First-principles data

crystal; symmetry; case; method; energy of substitution [eV]
monoclinic LaTaO4; P21/c; Ba substituting for La, 1 in 4; SevenNet-l3i5 (machine-learned potential); 3.89